DFT results

When Ca2MgAl [P4/mmm] is calculated with r²SCAN, the ΔHf is -0.2 eV per atom.